With r²SCAN, we obtain for Ga2LaRh3 [No. 191] (remark: metallic, and in good metals electrons carry most of the heat) a B/G ratio of 2.00, a longitudinal sound velocity of 5.23 km/s, a shear wave velocity of 2.87 km/s, an average speed of sound of 3.20 km/s, a Debye temp. of 367 K and a minimum lattice thermal conductivity κ_min of 0.91 W/(m·K).

With r²SCAN, we obtain for CoGa4Pd2Y [No. 166] (remark: metallic, and in good metals electrons carry most of the heat) a B/G ratio of 2.57, a longitudinal sound velocity of 4.60 km/s, a shear wave velocity of 2.33 km/s, an average speed of sound of 2.61 km/s, a Debye temp. of 306 K and a minimum lattice thermal conductivity κ_min of 0.80 W/(m·K).

Calculations on C16H8F4I2N4 [P-1] with r2SCAN+rVV10 yield a B/G ratio of 2.05, a longitudinal sound velocity of 3.32 km/s, a shear wave velocity of 1.81 km/s, an average speed of sound of 2.01 km/s, a Debye temp. of 261 K and a minimum lattice thermal conductivity κ_min of 0.73 W/(m·K).

With r²SCAN, we obtain for BaPdPt2Si2 [P-3m1] (remark: metallic, and in good metals electrons carry most of the heat) a B/G ratio of 2.78, a longitudinal sound velocity of 4.08 km/s, a shear wave velocity of 2.01 km/s, an average speed of sound of 2.26 km/s, a Debye temp. of 249 K and a minimum lattice thermal conductivity κ_min of 0.62 W/(m·K).

With r²SCAN, we obtain for NO2Zr8 [No. 164] (remark: metallic, and in good metals electrons carry most of the heat) a B/G ratio of 3.25, a longitudinal sound velocity of 5.36 km/s, a shear wave velocity of 2.50 km/s, an average speed of sound of 2.82 km/s, a Debye temp. of 317 K and a minimum lattice thermal conductivity κ_min of 0.82 W/(m·K).

With r²SCAN, we obtain for B4MgRu3 [No. 63] (remark: metallic, and in good metals electrons carry most of the heat) a B/G ratio of 1.79, a longitudinal sound velocity of 7.72 km/s, a shear wave velocity of 4.37 km/s, an average speed of sound of 4.86 km/s, a Debye temp. of 665 K and a minimum lattice thermal conductivity κ_min of 1.9 W/(m·K).

With r2SCAN+rVV10, we obtain for Cs4Sr3Br10 [I4/mmm] a B/G ratio of 2.26, a longitudinal sound velocity of 2.76 km/s, a shear wave velocity of 1.45 km/s, an average speed of sound of 1.62 km/s, a Debye temp. of 139 K and a minimum lattice thermal conductivity κ_min of 0.26 W/(m·K).

With r²SCAN, we obtain for AuZnZr2 [No. 123] (remark: metallic, and in good metals electrons carry most of the heat) a B/G ratio of 3.56, a longitudinal sound velocity of 4.14 km/s, a shear wave velocity of 1.87 km/s, an average speed of sound of 2.11 km/s, a Debye temp. of 236 K and a minimum lattice thermal conductivity κ_min of 0.62 W/(m·K).